Calculated properties

HISS run on Cu2IrBa [R-3m], lattice fixed to that of BaNiCu2 finished: calculated band gap = 0.0 eV
r²SCAN+rVV10 run on Ag2LaSrSi2 [Pmma], lattice fixed to that of SrLaZn2Si2 finished: calculated band gap = 0.0 eV
vdW-DF-C09 run on TaPCl [Cm] finished: calculated band gap = 0.0 eV
r²SCAN run on Mo2V7 [C2/m], +1.5% (100) biaxial strain finished: calculated band gap = 0.0 eV
HSE run on Ba3P2O2Te6 [P-3m1] finished: calculated band gap = 0.5 eV
r²SCAN run on Ca4SbBr5 [C2/m], +3% uniaxial strain along [010] finished: calculated band gap = 1.9 eV
rev-vdW-DF2 run on Zr2HfS3Te3 [Cm], +1.2% (001) biaxial strain finished: calculated band gap = 0.0 eV
DD-r²SCANH run on C10H10Fe [P21/c] finished: calculated band gap = 7.2 eV